An Au interstitial in ZB indium(III) phosphide was studied in DD-RSH-CAM, where its (0/+1) CTL below the CBM equals 0.00 eV.

Within r²SCAN, InBiO2 (space group P6_3/mmc, #194) is found to have a formation energy of -1.36 eV atom⁻¹.

ScTeBr (space group Pmmn) was studied in HSE06, where its computed monolayer energy gap equals 1.35 eV.

Within HSE06, migration of the C interstitial in diamond-cubic germanium (q=0, unpaired electrons: 2) is found to have a migration barrier for 3D diffusion of 0.58 eV.

the ZnDyPO (0001) surface (space group R-3m, #166) (top layer Zn, then P, from the bulk band edges) was studied in r²SCAN (remark: 4f levels left out), where its electron affinity (EA) equals 2.85 eV.

Within HSE06, a H interstitial in Al2Si2O7 (space group C2/c, #15) is found to have a (−1/+1) CTL above the VBM of 5.03 eV and a (−1/+1) CTL below the CBM of 2.16 eV.

Within r²SCAN+rVV10 with HSE06 band edges, a Ti-site vacancy in titanium(IV) sulfide (space group R-3m, #166) (under the most favorable growth conditions for the defect) (remark: further charges may be stable) is found to have an E_form (EF at midgap) of 2.40 eV.

Within r²SCAN, the AuRhLa2 (100) surface (space group Amm2, #38) (top layer a half-occupied layer of LaRh, then LaAu) is found to have a surface energy σ of 0.96 J m-2.

Within DD-RSH-CAM, Sb substituting for Ge in dibarium germanate (space group P2_1/c, #14) is found to have a (−1/+1) CTL above the VBM of 4.92 eV, a (−1/+1) CTL below the CBM of 2.64 eV, a (−2/−1) CTL above the VBM of 6.51 eV, a (−2/−1) CTL below the CBM of 1.05 eV, a (−3/−2) CTL above the VBM of 6.58 eV and a (−3/−2) CTL below the CBM of 0.98 eV.

Within r²SCAN+rVV10, NbFeTe2 (space group P2_1/c, #14) is found to have a net magnetization of 0.50 μ_B/atom.

The S self-interstitial in GaY3S6 (space group Cmc2_1, #36) (under the most favorable growth conditions for the defect) was studied in r²SCAN with HSE06 band edges, where its E_form (EF at midgap) equals 1.26 eV.

Dilute N substituting for S in Sc4GeS2 (space group Cmcm, #63) was studied in r²SCAN, where its solution energy referenced to the solute chemical potential at saturation equals 0.64 eV and its relaxation volume ΔV_rel equals -14.5 Å³ per solute atom.

Within r²SCAN, the alpha-lithium hexahydroaluminate (21-34) surface (top layer Li2H3, then Li2Al2H6) is found to have a surface energy σ of 0.53 J m-2.

The (110) surface of Lu2Ni3B6 (space group Cmmm) (ending in 2 B over Lu) was studied in r²SCAN, where its surface energy σ equals 2.72 J m-2.

The (11-1) surface of CaNb(PO4)2 (space group C2/m) (ending in half a plane of CaO2 over O) was studied in r²SCAN, where its magnetic moment within the atomic spheres of the uppermost Nb atoms equals 0.00 μ_B.

Migration of the Li interstitial in bixbyite yttrium(III) oxide (q=+1) was studied in CCSD(T) embedded in RPA+ (remark: this method missed its lab check), where its activation energy for 3D migration equals 0.81 eV.

Within r²SCAN+U, the farringtonite-type cobalt orthophosphate (011) surface (space group P2_1/c, #14) (top layer O (out of PO), then Co, O, P (out of PO) and O) is found to have a surface energy σ of 0.64 J m-2.

Within r²SCAN+rVV10 with HSE06 band edges, Al substituting for Zn in chalcopyrite ZnSiSb2 (under the most favorable growth conditions for the defect) is found to have an E_f(q = +1, EF = E_VBM) of 0.21 eV, an E_f(q = 0, EF = E_VBM) of 1.38 eV and an E_f(q = -1, EF = E_VBM) of 2.84 eV.

Within r²SCAN, HfMgF6 (space group Fm-3m, #225) is found to have a nearest-neighbour Mg–F distance of 1.98 angstrom and a nearest-neighbour Hf–F distance of 2.00 angstrom.

Within r²SCAN with HSE06 band edges, Al substituting for Si in NaCaSiO4H (space group P2_1, #4) (remark: further charges may be stable) is found to have a ZPL of the conduction-band-to-defect transition (initial charge state 0) of 4.35 eV, a Franck–Condon relaxation energy on electron trapping by the 0 charge state of 1.46 eV, a mean phonon energy Eph for capture of an electron by the 0 charge state of 75 meV, a lower-bound estimate of the Huang–Rhys parameter S for electron trapping in charge state 0 of 19.4, a classical barrier for nonradiative electron capture in the 0 charge state of 1.43 eV and a photoluminescence peak energy for radiative recombination of a conduction-band electron with the defect in charge state 0 of 2.89 eV.

Within r²SCAN with HSE06 band edges, F substituting for O in TiCa2O4 (space group Pnma, #62) (Wyckoff position 8d at (0.16, 0.54, 0.28)) is found to have a ZPL (h⁺ capture at q = 0) of 4.51 eV, a Franck-Condon shift dFC for capture of a hole by a center of charge 0 of 1.28 eV, a mean energy of the phonons coupled to hole capture by a centre of charge 0 of 68 meV, a lower limit of the Huang-Rhys parameter for hole capture at q = 0 of 18.9, a classical hole capture barrier (q = 0) of 2.03 eV and a luminescence peak if a centre of charge 0 captures a hole radiatively of 3.23 eV.

Bi2Ge2Te5 (space group P-3m1, #164) was studied in HSE06, where its computed monolayer energy gap equals 1.25 eV.

A Ga-on-Cd antisite defect in Ga4CdP4S (space group R3m, #160) (under the most favorable growth conditions for the defect) was studied in r²SCAN with HSE06 band edges (remark: further charges may be stable), where its E_form (EF at midgap) equals 0.26 eV.

the GeSbTe3 (0001) surface (space group R-3, #148) (top layer 3 Te, then Ge) was studied in r²SCAN+rVV10, where its surface energy σ equals 0.15 J m-2.

Within r²SCAN with HSE06 band edges, F substituting for Se in defect chalcopyrite Al2HgSe4 (space group I-4, #82) (under the most favorable growth conditions for the defect) is found to have an E_f(q = +1, EF = E_VBM) of -0.20 eV and an E_f(q = -1, EF = E_VBM) of 3.45 eV.

the Sn4Cu9Sr (101) surface (space group I4/mcm, #140) (top layer Sr, then Cu and, on the other side, top layer Cu, then Cu and Sn) was studied in r²SCAN, where its mean surface excess energy per unit area equals 1.11 J m-2 and its mean tensile surface stress τ (in-plane average) equals 0.6 N/m.

Within HSE06, the O self-interstitial in magnesium orthogermanate (space group Imma, #74) is found to have a (0/+1) CTL above the VBM of 1.16 eV, a (0/+1) CTL below the CBM of 3.77 eV, a (−2/0) CTL above the VBM of 3.30 eV and a (−2/0) CTL below the CBM of 1.63 eV.

The (0001) face of dysprosium hexacyanocobaltate(III) (space group P6_3/mmc, #194) (top layer a half-occupied layer of Co, then 3 C, from the bulk band edges) was studied in HSE06 (remark: 4f levels left out), where its electron affinity (EA) equals 2.53 eV.

A Te-on-Cd antisite defect in Cd4TeSe3 (space group Pmm2, #25) (Wyck. 1a, frac. coords. 0 0 0) was studied in r²SCAN+rVV10 with HSE06 band edges, where its number of unpaired electrons (q = +2) equals 0.00, its number of unpaired electrons (q = +1) equals 1 and its number of unpaired electrons (q = 0) equals 0.00.

Within r²SCAN+rVV10 with HSE06 band edges, Pm substituting for Ba in Ba4SeS3 (space group Cmmm, #65) (4g site at (0.24, 0, 0), under growth conditions most favorable to the defect) (remark: further charges may be stable) is found to have an E_f(q = +1, EF = E_VBM) of -2.47 eV and an E_f(q = 0, EF = E_VBM) of 0.49 eV.

Within r²SCAN, the (120) surface of Ta4Rh5Sb5 (space group I-4) (ending in Ta4Rh5Sb5 over Ta4Rh5Sb5) is found to have an isotropic part of the surface stress tensor (positive for tension) of 2.0 N/m.

Within r²SCAN, the ScRbO2 (10-14) surface (space group R-3m, #166) (top layer O, then RbSc) is found to have a surface energy σ of 0.46 J m-2.